Computed values

Calculations on calcium metatantalate (CaTa₂O₆) (space group No. 146) with DFT (r2SCAN) yield a crystallographic density Dx of 7.01 g/cm^3, an E_hull (compound itself excluded from the hull) of 79 meV per atom and a cohesive energy of 7.08 eV/atom. Calculations on NaZn13-type LaCu₁₃ with DFT (r2SCAN) yield a crystallographic density Dx of 8.51 g/cm^3, an E_hull (compound itself excluded from the hull) of -20 meV per atom, a cohesive energy of 3.97 eV/atom and an electronic density of states at the Fermi level N(EF) of 0.31 per eV per atom. With DFT (r2SCAN), we obtain for CuInSiS₄ (space group No. 82) a crystallographic density Dx of 3.64 g/cm^3, an E_hull (compound itself excluded from the hull) of -7 meV per atom and a cohesive energy of 3.95 eV/atom. Calculations on ZrSnO4 (space group P21212) with DFT-PBEsol yield a crystallographic density Dx of 6.32 g/cm^3 and an E_hull (compound itself excluded from the hull) of 50 meV per atom. Experiment gives K2ZnO2 (Ibam) a density of 3.45 g/cm³ (single crystal, X-ray density). With revTPSS, we obtain for K2ZnO2 (space group I4/mmm) a crystallographic density Dx of 2.84 g/cm^3. Calculations on CrTaO4 (space group P2/c) with DFT (r2SCAN) yield a crystallographic density Dx of 7.71 g/cm^3, an E_hull (compound itself excluded from the hull) of -20 meV per atom and a cohesive energy of 6.64 eV/atom. With DFT (r2SCAN), we obtain for SiTeO₄ (space group No. 11) a crystallographic density Dx of 4.36 g/cm^3, an E_hull (compound itself excluded from the hull) of 58 meV per atom and a cohesive energy of 5.03 eV/atom. Calculations on L21 Fe₂VGa with DFT (r2SCAN) yield a crystallographic density Dx of 7.93 g/cm^3, an E_hull (compound itself excluded from the hull) of 18 meV per atom, a cohesive energy of 4.37 eV/atom and an electronic density of states at the Fermi level N(EF) of 0.35 per eV per atom. Calculations on TlHoO2 (space group R-3m) with DFT (r2SCAN) yield a crystallographic density Dx of 10.03 g/cm^3 and an E_hull (compound itself excluded from the hull) of 105 meV per atom. With DFT (r2SCAN), we obtain for Hf3Ti3BBi2 (space group P-62m) a crystallographic density Dx of 10.74 g/cm^3, an E_hull (compound itself excluded from the hull) of -16 meV per atom, a cohesive energy of 5.25 eV/atom and an electronic density of states at the Fermi level N(EF) of 0.21 per eV per atom. With r2SCAN+rVV10, we obtain for HgAl2GeAs4 (space group Pmn21) a crystallographic density Dx of 5.48 g/cm^3 and a cohesive energy of 3.35 eV/atom. With DFT (r2SCAN), we obtain for Ca3Mg8RuRh3 (space group I4/mmm) a crystallographic density Dx of 4.05 g/cm^3, an E_hull (compound itself excluded from the hull) of 64 meV per atom, a cohesive energy of 3.11 eV/atom and an electronic density of states at the Fermi level N(EF) of 0.43 per eV per atom. Calculations on CaTi₂MoN₄ (space group No. 194) with DFT (r2SCAN) yield a crystallographic density Dx of 5.67 g/cm^3, an E_hull (compound itself excluded from the hull) of 187 meV per atom, a cohesive energy of 5.86 eV/atom and an electronic density of states at the Fermi level N(EF) of 0.63 per eV per atom. With DFT (r2SCAN), we obtain for ordered GaSe₀.₂₅S₀.₇₅ (space group No. 194) a crystallographic density Dx of 3.98 g/cm^3, an E_hull (compound itself excluded from the hull) of 4 meV per atom and a cohesive energy of 3.58 eV/atom. With DFT (r2SCAN), we obtain for Li2SrGeO4 (space group I-42m) a crystallographic density Dx of 4.22 g/cm^3, an E_hull (compound itself excluded from the hull) of 6 meV per atom and a cohesive energy of 4.96 eV/atom. Calculations on Bi₁₂RuO₂₀ (space group No. 146) with DFT (r2SCAN) yield a crystallographic density Dx of 8.99 g/cm^3, an E_hull (compound itself excluded from the hull) of 28 meV per atom and a cohesive energy of 3.99 eV/atom.